When BaCd$_3$O$_4$ (Pm-3m) is calculated with PET-OMAD-S (machine-learned potential) (remark: doubtful: the cell and its end members may not have kept one structure), the mixing enthalpy with respect to Fm-3m CdO and Fm-3m BaO is 184.3 meV atom⁻¹.